Calculated properties

r²SCAN gives the As(Si)-Mg(Si) complex in 4H-silicon carbide (space group P6_3mc, no. 186) (4H polytype, charge +1, Cs symmetry, local vibrational mode: the 4th highest of 4, mostly of atoms other than the defect's Mg, in a phonon gap) (remark: its lab check passed, but had no case like this) a harmonic wavenumber shift Δν̃ of the ²⁶Mg-labelled defect relative to the ²⁴Mg defect of -0.8 cm⁻¹.